| Formula | Space group | Theory | Calculated bandgap energy [eV] |
|---|---|---|---|
| PtTeSe | P3m1 | HSE | 0.0 |
| KFeBr3 | Pnma | HSE | 3.8 |
| Li6NBr3 | Ibca | r²SCAN | 2.9 |
| Ta4V2C3S3 | C2/c | HSE | 0.0 |